crystal, case, method, remark, result
amorphous Si3N4 with 4.3 NH2 and 4.3 NH per nm², "reaction Mo(CO)6 → Mo(CO)5* + CO at a full inhibitor layer of benzenethiol (bound by PhSH + NH2* → C6H5S* + NH3; 3.4 per nm²), less one molecule per cell,, 1.16 nm² cell, gas at 10 Pa", transition-state theory on ωB97M-V//r²SCAN+rVV10, not checked against measurements; an unconfirmed saddle; its edge-sharing tetrahedra may be unusually reactive; one patch of a glass that a learned potential made; the slab has a lower form; with estimated vibrations, Arrhenius parameter E_a for the rate constant from the adsorbed state at 250 °C 1.45 eV; log10(k/s⁻¹) from the adsorbed state at 250 °C -2.1; log10 of the reverse rate constant in s⁻¹ at 250 °C 2.8; log10 of the reaction probability at 250 °C -14.6
"Be-doped, O-deficient tetragonal ZrO2 (P42/nmc) with Be on 6.25% of cation sites and compensating vacancies on 3.12% of O sites", "stress-free, one quasi-random Zr30Be2O62 cell", PBEsol, not checked against measurements, average high-frequency dielectric constant ε_∞ 5.37
an adatom of Ti on free-standing monolayer GaS, -, HSE06, the same atoms are lower as another defect; such values missed their lab check, (-/0) CTL above the VBM 2.90 eV; (-/0) CTL below the CBM 0.34 eV; (0/-1) transition level referenced to vacuum -3.88 eV
"trimethyl(pyrrolidino)silane adsorbed on TiN(111), with a full layer of NH in the places of the next N", "coverage 1.08 per nm², intact", r²SCAN+rVV10, an idealized termination, energy cost of deforming the surface to its adsorbed geometry 0.03 eV; deformation energy of the adsorbate 0.01 eV; interaction energy of the deformed adsorbate and surface -0.78 eV; non-local van der Waals contribution to the adsorption energy -0.58 eV